* Ni3CuAl2 intermetallic (space group Cmmm), (100) surface plane, 6.9 Å thick layer: r2SCAN electron work function 4.51 eV
* BaSr3Bi2S (barium strontium bismuth sulfide) (space group I4mm): PBEsol (remark: doubtful: the cell and its end members may not have kept one structure) ΔH_mix relative to Sr4Bi2S (I4/mmm) and Ba4Bi2S (I4/mmm) -40.41 meV per atom
* Ga8Te3Se4S (space group P1), Br_Te center (site 1 of 3), 1/6 substitution: LDA (remark: doubtful: it includes the strain energy of another functional's geometry) ΔE_sub -0.01 eV
* Fe5B2 (iron boride) (space group Cmmm): PBEsol (remark: without LO-TO splitting) highest optical phonon frequency at Γ 837 cm⁻¹
* InGaTe2 (indium gallium telluride), neutral V_Ga center in a sheet, 36 atoms/cell: r2SCAN (remark: doubtful) electron work function 5.50 eV
* LaCoPdP2 (lanthanum cobalt palladium phosphide) (space group Cmme), In_Pd center, 1/6 substitution: PBEsol N(E) within ~0.4 eV of EF 0.393 states/eV per atom
* BaLa4 intermetallic (space group I4/mmm), neutral Ba_La center (next to 12 La), 25 atoms/cell: r²SCAN+SOC N(E) within ~0.4 eV of EF 1.481 states/eV per atom
* AgSbS2 (space group P-1), neutral V_Sb center, 32 atoms/cell: PBEsol average outward relaxation of the first-neighbor shell around the defect 0.475 Å, maximum atomic displacement in the host lattice 0.976 Å